First-principles data

Formula	Symmetry	Case	Theory	Shortest oxygen-silicon distance [Å]	Displacement of O from the ideal lattice site [Å]
NiSi	Pnma	Ga–O complex, with Ga substituting for Si and O sitting off-center in the Ni vacancy,, MnP prototype, 96-site cell, pair distance d = 4.47 Å vs 3.75 Å between their ideal sites, no host neighbors in common, O 3-fold coordinated by Si	r²SCAN	1.74	1.14